Calculated properties

Within DFT-PBE, Ag2Cd (Immm, #71) (biaxially strained by -2.4% in the (001) plane) is found to have a DOS near EF (about ±0.2 eV) of 0.306 states/eV per atom and a half-trace of the in-plane stress tensor (compression negative) of -2.296 GPa.
RuCoSi4 (R-3m, #166) was studied in DFT-PBEsol, where its DOS near EF (about ±0.2 eV) equals 0.357 states/eV per atom.